Si: silicon with 1 As added and 2 Si removed, structure dc12d5 / r²SCAN / relative energy (starting structure = 0): -1.04 eV